{"formula": "Pt2Si3", "sg": "P63/mmc", "case": "Ti substituting for Si (4-fold site), 1 in 18", "xc": "r2SCAN", "electronic density of states near the Fermi level (within about 0.4 eV) [states/eV per atom]": 0.270}
{"formula": "rhombohedral Mg5Ta3N8", "sg": "R-3m, No. 166", "case": "neutral oxygen interstitial (O(i)), supercell of 32 atoms", "xc": "PBEsol", "electronic density of states near the Fermi level (within about 0.4 eV) [states/eV per atom]": 0.149}
{"formula": "hexagonal Ru3Ir2", "sg": "P-6m2, No. 187", "case": "manganese incorporated on the iridium sublattice (Mn(Ir)) (site 2 of 2), doped with 25% manganese", "xc": "r2SCAN+SOC", "electronic density of states near the Fermi level (within about 0.4 eV) [states/eV per atom]": 0.882}
{"formula": "tetragonal Rh2Pd", "sg": "I4/mmm, No. 139", "xc": "HSE06", "electronic density of states near the Fermi level (within about 0.4 eV) [states/eV per atom]": 1.114}